{"formula": "bare Cu(111) surface", "case": "ordered monolayer of the carboxylic acid C12H24O2 (R-COOH → RCOO* + ½ H2, R = undecyl), coverage 3.64 molecules nm⁻², 1 per surface cell", "xc": "optB88-vdW on rev-vdW-DF2 geometries", "remark": "this kind of calculation missed its lab check; such changes were mostly too negative; noisy by about 0.05 eV", "work function change upon coating [eV]": -0.81}
{"formula": "4H-carborundum", "case": "W_Si, 4H polytype, charge +1, spin 1/2, on the quasi-cubic site of Si, about Cs symmetry, nucleus: W with 4 C at 1.98 to 2.01 Å, part of the defect and with the most spin", "xc": "PBEsol on HSE06 geometries", "remark": "transition-metal guests' couplings missed their lab check; the orbital term is left out, and may be large; the isotropic part lacks core polarization", "anisotropic ¹⁸³W hyperfine coupling constant b (A∥ = a + 2b) [MHz]": 23.4}
{"formula": "CBrI⁻ + F dissociation channel of electron attachment to an isolated CFBrI molecule", "xc": "B2GP-PLYP-D3(BJ)//ωB97X-D3(BJ)", "remark": "not checked against measurements", "thermochemical reaction threshold ΔE(0 K) [eV]": 2.17}
{"formula": "o-Hf0.5Zr0.5O2(100)/a-SiO2 heterostructure", "case": "O atom (bonded to 1 H at 0.97 Å, 1 Zr at 2.13 Å and 1 Hf at 2.18 Å; bonded to the added H; 1.1 Å into the orthorhombic Hf0.5Zr0.5O2 from the interface) at interstitial H (charge +1; 0.4 Å into the orthorhombic Hf0.5Zr0.5O2 from the interface) in a stack", "xc": "HSE06 ΔSCF", "remark": "atoms' shifts narrowly missed their lab check; one small model of the interface; the alloy is an ordered stand-in", "core-level O 1s binding-energy shift (relative to the mean line inside the orthorhombic Hf0.5Zr0.5O2 without the defect) [eV]": 2.31}
{"formula": "clean W(110) surface", "case": "surface W atom (bonded to 10 W, and to O and C of the adsorbate; level with the adsorbate-free surface's top heavy atom; one of 3 alike) beside intact adsorbed Mo(CO)6, coverage = 0.88/nm2", "xc": "r2SCAN+rVV10", "remark": "at best metastable, as a reacted form is lower", "shortest W–W bond length [Å]": 2.68, "largest bond length d(W–W) [Å]": 3.23, "r(W_surf–O_ads) [Å]": 2.13, "r(W_surf–C_ads) [Å]": 2.18}
{"formula": "cubic cobalt disilicide (CoSi2)", "sg": "Fm-3m, no. 225", "case": "free-standing 1.53 nm thick (111) film, 15 atomic layers thick, Si surface and Co subsurface layers on each side, 0.77 Å apart before relaxation", "xc": "DFT-r2SCAN", "N(E_F) [states/(eV atom)]": 0.456}
{"formula": "amorphous GaZnO_x (Ga/Zn = 1/2)", "case": "Zn atom (bonded to 2 O and 1 H; to 4 O without the defect; 1.64 Å from the defect) at interstitial H (charge -1; as H on metal; nearest metals Zn at 1.6 Å, Zn at 1.6 Å, Zn at 2.6 Å, Zn at 2.8 Å and Zn at 3.5 Å)", "xc": "DFT-r2SCAN", "remark": "such values missed their lab check; a learned potential made the glass; usually not the lowest form at this charge; includes a lasting rearrangement of the glass", "⁶⁷Zn quadrupolar coupling constant C_Q [MHz]": 56.7, "EFG tensor asymmetry": 0.34}
{"formula": "S-substituted wurtzite ZnO(10-10) (6.0 O per nm² replaced, starting from the bare surface)", "case": "reaction O(surface) + H2S(g) → S(surface) + H2O(g), in-plane supercell area: 1.34 nm2", "xc": "HSE06//r2SCAN+rVV10", "remark": "not checked against measurements", "coverage-averaged reaction energy, 0 → this coverage [eV]": -0.97, "mean differential reaction energy over the coverage step from 4.5 per nm² to this coverage [eV]": -0.68}